Simulation summary

With r2SCAN, we obtain for monoclinic Ni₄Pt₃Rh₂ (#12) a magnetization M of 0.7 μB per atom.

With r²SCAN+rVV10, we obtain for monoclinic As₂SiSr (#15) an average QTAIM charge of Sr of 1.46 e, an average QTAIM charge of Si of 1.34 e and an average QTAIM charge of As of -1.40 e.